Simulation summary

low cristobalite (silica)
functional: HSE06
cell parameter a: 5.066 Å
c lattice constant: 7.083 Å
crystallographic density Dx: 2.195 g/cc
nearest-neighbor distance averaged over all atoms: 1.609 Å
smallest first-neighbour distance of silicon: 1.609 Å
longest Si bond length in the first coordination shell: 1.609 Å
expt.: a = 4.973, c = 6.95 Å (low-cristobalite, X-ray diffraction), density = 2.26 g/cm³ (cristobalite, X-ray density, phase in fly ash sintered at 1200 C, X-ray diffraction)

1T-tin diselenide [P-3m1, No. 164], at 1 GPa
functional: r²SCAN+D3(BJ)
cell parameter a: 3.809 Å
c lattice constant: 6.070 Å
crystallographic density Dx: 6.024 g/cc
nearest-neighbor distance averaged over all atoms: 2.704 Å
smallest first-neighbour distance of selenium: 2.704 Å
longest Se bond length in the first coordination shell: 2.704 Å
expt.: SnSe2 (P-3m1) at ambient pressure: a = 3.81, c = 6.14 Å (single crystal); SnSe2 (trigonal, P-3m1) at ambient pressure: density = 6.01 g/cm³